Calculated properties

We ran DFT (r2SCAN) on CuNa₂As (100) (Cmcm) and found that its surface energy γ is 0.42 J/m^2. When AlNbTi₂ (114) (I4/mmm) is calculated with DFT (r2SCAN), the surface energy γ is 2.06 J/m^2. We ran DFT (r2SCAN) on Ta₂Si (211) (I4/mcm) and found that its surface energy γ is 2.72 J/m^2. We ran r²SCAN+rVV10 on MnRu₂Sb (331) (Fm-3m) and found that its surface energy γ is 2.29 J/m^2.